Calculated properties

1. Rb₂ZrI₆ in P3̄m1: r2SCAN+rVV10 magnetic moment 0.00 μB/atom
2. VOCl in Pmmn: r2SCAN+U+rVV10 magnetic moment 0.00 μB/atom
3. ordered Rb₀.₅Na₂.₅As in Immm: HSEsol magnetic moment 0.00 μB/atom
4. Tl₂PbCdTe₄ in I4̄2m: r2SCAN+rVV10 magnetic moment 0.00 μB/atom
5. Ac₂NiFeO₆ in Fm3̄m: r2SCAN+U magnetic moment 0.60 μB/atom
6. Na₃TiOF₅ in P2₁: r²SCAN magnetic moment 0.00 μB/atom
7. LuNiGa in P6̄2m: r²SCAN magnetic moment 0.00 μB/atom
8. Ta3VCoOs3 in R-3m: r²SCAN magnetic moment 0.00 μB/atom
9. SrCuTeF in P4/nmm: r²SCAN magnetic moment 0.00 μB/atom
10. Hf6O9N2 in P1: PBE magnetic moment 0.00 μB/atom
11. Mg₂NiH₆ in I4/mmm: r²SCAN magnetic moment 0.00 μB/atom
12. Zr₂Si in I4/mcm: r²SCAN magnetic moment 0.00 μB/atom
13. Fe₂IrSi in F4̄3m: r²SCAN magnetic moment 1.28 μB/atom
14. Zr₃Be₅Zn in P6̄2m: r²SCAN magnetic moment 0.00 μB/atom
15. CuNi7Mn2O10 in C2/m: r2SCAN+U magnetic moment 0.35 μB/atom
16. CaFe₂O₂S₂ in P2₁/c: r²SCAN magnetic moment 0.00 μB/atom
17. ThOCl in R3̄m: r2SCAN+rVV10 magnetic moment 0.00 μB/atom
18. PbBeO₂ in P3₁21: r2SCANh magnetic moment 0.00 μB/atom
19. PdSiBr₇ in P1̄: r2SCAN+rVV10 magnetic moment 0.00 μB/atom
20. Li₈SnO₆ in R3̄: r²SCAN magnetic moment 0.00 μB/atom
21. VPdBe in Pnma: r²SCAN magnetic moment 0.00 μB/atom
22. Rb₂CrW₂O₈ in C2/m: r²SCAN magnetic moment 0.00 μB/atom
23. KCaBi in P4/nmm: r2SCAN+rVV10 magnetic moment 0.00 μB/atom
24. CoGaN2 in I-42d: r²SCAN magnetic moment 0.00 μB/atom